Q: What does r2SCAN give for the rubidium magnesium manganese fluoride Rb2MgMnF6 (Fm-3m)?
A: The mean atomic volume is 14 Å3/atom.

Task: estimate the PBE result for the magnesium vanadium boride Mg2VB6 (R-3m).
Answer: crystallographic density Dx 3.38 g cm⁻³, energy relative to competing phases 78 meV per atom, atomization energy per atom 5.35 eV per atom and electronic density of states at the Fermi level N(EF) 0.33 per eV per atom

Task: estimate the PBE result for VGeSi (Pnma).
Answer: enthalpy of formation -0.2 eV per atom

Q: What does PBEsol give for the thorium nickel beryllium silicide ThNi8BeSi4 (I4/mcm)?
A: The enthalpy of formation is -0.7 eV per atom.